With HSE06 on r²SCAN geometries, we obtain for an O atom (bonded to 4 Zn; 2.99 Å from the defect) at an O vacancy holding one H (charge +1; as H on metal; the missing O was bonded to 2 In and 2 Zn; nearest metals Zn at 2.0 Å, In at 2.1 Å, Zn at 2.1 Å, In at 2.5 Å and Zn at 2.9 Å) in In-Zn-O in the amorphous phase (In:Zn at. ratio 1:2) (remark: such values missed their lab check; a learned potential made the glass) a quadrupole coupling C_Q of ¹⁷O of 2.81 MHz.

Calculations on the reaction N-Si(SiCl3)Cl2* + NH2 → N-Si(SiCl3)Cl(NH2)* + Cl (ligand's substitution by a radical; following N-H* + Si2Cl6 → N-Si(SiCl3)Cl2* + HCl; the grafted Si is bonded to one NH of the surface; SiCl3 = trichlorosilyl) on β-Si3N4(0001) terminated with 6.0 NH2 and 6.0 NH groups per nm² (lateral cell size 1.50 nm²) with HSE06-D3(BJ)//r²SCAN+rVV10 with a CCSD(T) cluster correction (remark: not checked against measurements) yield a reaction energy (from the separated reactants to the separated products) of -0.06 eV.

Calculations on an antiparallel MgCl2/HfS2 heterobilayer with AbC BaC stacking (MgCl2 on top) (stacking sequence read from the bottom up, capital letters denote anions, lattice-matched by strain) with optB86b-vdW (remark: not checked against measurements) yield a valence band maximum relative to the vacuum above of -6.411 eV and a conduction band minimum relative to the vacuum above of -5.220 eV.

With r²SCAN+rVV10, we obtain for an uncharged 180° domain wall in an SnS-type monolayer of Ge2SSe (Ge and S above, Ge and Se below) (wall seeded at an upper-metal atomic row, 2 walls per 6 cells) (remark: not checked against measurements; the wall may be at a saddle, and functionals differ widely) a wall energy (negative if stripes are preferred) of 217.98 meV/Å and a peak polar displacement between the walls as a share of the uniform layer's of 1.08.

With r²SCAN+rVV10, we obtain for a surface O atom (bonded to 2 La, and to Zr of the adsorbate; 0.2 Å below the adsorbate-free surface's top heavy atom) beside the adsorbed product of the step O-H* + Zr(NEtMe)4 → O-Zr(NEtMe)3* + HNEtMe on hydroxylated hexagonal La2O3(0001), with 10.0 OH per nm² (coverage 0.83 per nm²) (remark: one of several forms of this termination; the surface is metastable, as it has a lower form; the product may have lower forms) a shortest bond length O-La of 2.50 Å, a longest bond length O-La of 2.51 Å and a bond length O-Zr (to the adsorbate) of 1.94 Å.

With rev-vdW-DF2, we obtain for SiI4(ads) → SiI3(ads) + I(ads) on tetragonal MoSi2(110) (Mo/Si termination) (remark: not checked against measurements) a reaction energy (each species adsorbed separately) of -0.84 eV.

Calculations on the etch step (*Si)SiCl3 + Cl(g) → *Si• + SiCl4(g) (Cl• breaking the last Si-Si back bond; once the site has reacted with 2 Cl2) on Si0.5Ge0.5(100)-(2×1) with its dimer atoms each bearing one Cl (Si site with initial bonds d(Si–Cl) = 2.05, 2.06 and 2.06 Å, d(Si–Si) = 2.46 Å, A_cell = 1.22 nm²) with transition-state theory on HSE06-D3(BJ)//r²SCAN+rVV10 with a CCSD(T) cluster correction (remark: this method missed its lab check on barriers; includes the strain of a crowded layer; one random arrangement of the alloy; semilocal DFT tends to lower or remove radicals' barriers) yield a log10 of the rate constant of crossing the barrier in s⁻¹ (from the adsorbed state, 25 °C) of 0.3, a log10 of the rate constant of crossing the barrier in s⁻¹ (from the adsorbed state, 250 °C) of 5.4 and a log10 of the rate constant of crossing the barrier in s⁻¹ (from the adsorbed state, 600 °C) of 8.2.

With optB88-vdW//rev-vdW-DF2, we obtain for the reaction C2H6* → C2H5* + H* on Al/Ru-terminated RuAl(110) (remark: the same calculation in rev-vdW-DF2 missed its lab check) an activation barrier from the adsorbed reactant of 0.72 eV and an energy of the transition state relative to the gas-phase reactant of 0.32 eV.